Formula  System  Method  Remark  Result
non-crystalline In–Ga–Zn oxide with [In]:[Ga]:[Zn] = 2:1:2  O atom (bonded to 3 In and 1 Zn; 2.82 Å from the defect) at an O vacancy (charge 0; the missing O was bonded to 3 In and 1 Zn; nearest metals In at 1.7 Å, Zn at 1.8 Å, In at 2.1 Å, In at 2.6 Å and Zn at 3.5 Å)  r²SCAN  not checked against measurements; a learned potential made the glass; with the core hole its sign may differ  initial-state O 1s binding-energy shift (relative to its element's mean in the defect-free film) 0.11 eV; initial-state O 1s binding-energy shift (relative to the same atom without the defect) 0.46 eV
non-crystalline In–Ga–Zn oxide with [In]:[Ga]:[Zn] = 1:3:2  Zn atom (bonded to 4 O; 3.45 Å from the defect) at interstitial H (charge +1; as a hydroxyl; nearest metals Zn at 2.4 Å, In at 2.5 Å, Zn at 2.6 Å, Ga at 2.8 Å and Zn at 3.5 Å)  r²SCAN  such values missed their lab check; a learned potential made the glass  quadrupole coupling C_Q of ⁶⁷Zn 12.8 MHz; field-gradient asymmetry η 0.58